## sodium metaborate (No. 15)
rVV10 results
m$_{e}$*: 0.56 mₑ